DFT results

With ωB97X-D3(BJ), we obtain for gaseous BH(OtBu)⁺ (singlet, cation of: (tert-butoxo)hydridoboron) a ZPE of 3.748 eV.
Calculations on an O atom (bonded to 2 In, 1 Ga and 1 Zn; 3.97 Å from the defect) at interstitial H (charge -1; as H on metal; nearest metals Zn at 1.6 Å, In at 2.1 Å, Zn at 2.8 Å, In at 3.0 Å and Ga at 3.3 Å) in am-InGaZnO4 with r²SCAN (remark: not checked against measurements; a learned potential made the glass; usually not the lowest form at this charge; without the cell's charged background, about 0.2 eV higher per unit of positive charge; with the core hole its sign may differ) yield an initial-state chemical shift of the O 1s binding energy from its mean in the defect-free film of 0.42 eV and an initial-state oxygen 1s core-electron binding energy minus that of the same atom without the defect of 0.13 eV.
Calculations on the reaction Mo(N(CH3)2)4* → Mo(N(CH3)2)3* + N(CH3)2* on Mo(110) precovered with 11.4 O per nm² (1.75 nm² cell) with optB88-vdW//rev-vdW-DF2 (remark: the same calculation in rev-vdW-DF2 missed its lab check on clean surfaces' barriers; the layer has a lower arrangement that the search missed; the saddle has no imaginary mode on a rigid slab; the layer rearranges into a higher form than its reference, and a lower one may exist; getting through the layer probably has a higher barrier) yield an E_a,app (from the gas-phase reactant) of -2.15 eV.
With ωB97X-D3(BJ), we obtain for the reactant complex of the gas-phase reaction Hf(CH3O)3Cp + SiH(NH2)3 → HfH(CH3O)2Cp + Si(NH2)3(OCH3) (singlet; second reactant: a molecular model of a hydride on nitride; surface modeled: silicon nitride) a ΔS with respect to the free reactants at 298 K and 1 bar of -214.0 J/(mol K), a Hf···N separation in the additional bonding contact between the reactants of 2.42 angstrom, a Hf-N MBO (additional reactant–reactant bond) of 0.35 and a Hirshfeld charge of the first reactant fragment of -0.13 e.
With r2SCAN with HSE06 band edges + a polaron self-interaction correction, we obtain for Zn on Ga's site in beta-Ga2O3 in C2/m (on the 4i site with 4 O neighbours at a mean 1.85 Å) (remark: such peaks were too low in GaN; this method missed its lab check on levels) a free-to-bound emission peak (radiative electron capture, initial q = 0) of 1.64 eV.
Calculations on cubic zinc-blende GaN with 33.3% of the cations substituted by La (stress-free, one quasi-random Ga32La16N48 cell) with r2SCAN+rVV10 (remark: not checked against measurements) yield an a of 4.823 angstrom.
Calculations on an O atom (bonded to 3 In and 1 Zn; 3.51 Å from the defect) at interstitial H (charge -1; as a hydroxyl; nearest metals Zn at 2.3 Å, In at 2.5 Å, In at 2.6 Å, In at 2.8 Å and In at 2.8 Å) in a-InZnO (In:Zn = 1:1) with HSE06 on r2SCAN geometries (remark: such values missed their lab check; a learned potential made the glass; metals trap two of the electrons, and in HSE06 such forms are almost never as stable as charge +1; includes a lasting rearrangement of the glass) yield a ¹⁷O quadrupole coupling constant (C_Q) of 2.13 MHz.
Calculations on the unimolecular decomposition of AuCl3(g) to AuCl2(g) and Cl(g) with PBE0-D3(BJ)//ωB97X-D3(BJ) (remark: not checked against measurements) yield a D_0 of 1.26 eV.